DFT results

compound & space group & case & method & remark & specific surface energy [J m⁻²] \\
\hline
RuSeTe & Pmn21 & (100) surface, 3.9 Å film & DFT (r2SCAN) & doubtful: it includes the strain energy of another functional's geometry & 0.91 \\
β-SbO$_2$(001) slab & - & 11.8 Å film & PW91 & doubtful: it includes the strain energy of another functional's geometry & 1.27 \\
Li4AlTaO6 & Amm2 & (010) surface, 15.5 Å film & DFT (LDA) & doubtful: it includes the strain energy of another functional's geometry & 0.62 \\
ordered Ca$_{0.5}$Sr$_{0.5}$O$_2$(100) slab & I422 & 9.7 Å film & PET-OMAD-S (machine-learned potential) & - & 0.97 \\